DFT results

## Ca2AlGeP (P-1), In substituting for Al, 1 in 6
r²SCAN results
unit-cell parameter a: 4.225 angstrom
lattice parameter b: 6.726 angstrom
c-axis lattice parameter: 8.527 angstrom
⟨dNN⟩ (dopant site, 4-fold coordination): 2.691 angstrom
relative variation of the volume per atom: 1.655 %

## Sr4In2Ga (R-3m), (10-11) surface, 4.8 Å film
WC results
computed band gap: 0.00 eV

## Ge2Si7C (R3m, no. 160), (11-20) face, 3.7 Å thick
vdW-DF results
remark: doubtful: it includes the strain energy of another functional's geometry
surface formation energy: 0.80 J/m2

## Cs2K2CdAsP (R3m, no. 160)
HSE06 results
computed band gap: 1.25 eV

## Sc2In3GaN6 (C2/m, no. 12), (100) face, 14.4 Å thick
HISS+SOC results
electron affinity: 3.89 eV

## HfCrAs (P31m, no. 157), Fe on the Cr site (Fe_Cr), 1/9 substitution
r²SCAN results
remark: doubtful: it includes the strain energy of another functional's geometry
substitution energy: 0.02 eV

## Ti2WGe2 (P4/mbm, no. 127)
PBEsol results
atomic volume: 15.2 Å^3/atom

## FePd3Cu (Cmcm, no. 63), (001) face, 7.7 Å thick
r²SCAN results
remark: doubtful: it includes the strain energy of another functional's geometry
surface formation energy: 1.80 J/m2

## Cd2Zn4S3Se3 (P3m1, no. 156), P on the S site (P_S) (site 1 of 3), 1/12 substitution
PBEsol results
remark: doubtful
total magnetic moment per cell: 0.260 Bohr magnetons
max. atomic spin moment ms: 0.019 Bohr magnetons

## HoTlS2 (R-3m, no. 166)
r²SCAN results
remark: not the ground state
magnetization M: 1.00 μB/atom

## NaBiHf2O6 (C2/m, no. 12), Lu on the Hf site (Lu_Hf), 1/6 substitution
HSE06 results
substitution energy: 2.14 eV

## AgP2VS6 (P2/c, no. 13), 2D slab, layer number N = 1
optB88-vdW results
remark: not the ground state
max. atomic spin moment ms: 1.837 Bohr magnetons